Calculations on zirconium pyroarsenate(001) surface (P2₁, no. 4) with DFT (r2SCAN) yield a surface energy σ of 1.04 J/m2.